First-principles data

| compound | symmetry | case | functional | remark | result | expt. |
|---|---|---|---|---|---|---|
| TaReS$_{2}$Te$_{2}$ | P$\bar{6}$m2 | - | DFT-PBE | - | DOS within ~0.2 eV of E$_{F}$ 1.039 states/eV per atom | - |
| Li$_{2}$SrSnS$_{4}$ | I$\bar{4}$2m | [100] axis strained uniaxially by +1.2% | DFT-PBEsol | - | lattice parameter c 7.789 angstrom; mass per unit volume 3.328 g/cm³; mean nearest-neighbour distance 2.497 angstrom; minimum distance from Li to its nearest neighbors 2.451 angstrom; distance from lithium to the furthest atom in its first coordination sphere 2.475 angstrom; strain averaged over the two transverse directions -0.367 % | unstrained Li2SrSnS4 (tetragonal, I-42m): a = 6.659, c = 7.918 Å, density 3.296 g/cm³ (calculated from X-ray cell) |
| LaYAl$_{2}$O$_{6}$ | R32 | [11$\bar{2}$0] axis strained uniaxially by +3.6% | PBE0+D3(BJ)-ATM | doubtful: the cells may differ in a second way, such as a distortion that only some of them made, so their differences needn't come from the stated change | theoretical E$_{gap}$ 6.68 eV | - |
| Rb$_{2}$ZnCuCl$_{6}$ | P$\bar{3}$m1 | - | DFT-PBEsol | - | formation enthalpy -1.32 eV atom⁻¹ | - |
| MgAg2FeF7 | Ima2 | - | PBE+U | - | net magnetization 0.00 Bohr magnetons per atom | - |
| TiMo$_{3}$N$_{4}$ | P$\bar{3}$m1 | - | MACE-MPA-0 (machine-learned potential) | - | V/N 9.9 A^3/atom | - |
| Co$_{2}$Ag | I4/mcm | - | EAM (force field) | - | lowest q = 0 optical phonon frequency ν$_{opt}$ (minus sign if imaginary) -98.97 1/cm | - |
| ordered Sn$_{0.5}$Ge$_{0.5}$ | P3m1 | - | PET-OMat-S (machine-learned potential) | - | formation enthalpy 0.08 eV atom⁻¹ | - |